Compound & Space group & Method & Remark & Enthalpy of formation [eV per atom] \\
\hline
BaCaZr2O6 & Pmm2 & RPBE & doubtful: it includes the strain energy of another functional's geometry & -3.05 \\
CuSbTe2O8 & Pm & MACE-MPA-0 (machine-learned potential) & - & -0.96 \\
AgCuSe & Cmcm & r²SCAN & - & -0.11 \\
FeNi & R-3m, rhombohedral & GGA-PBEsol & - & 0.01 \\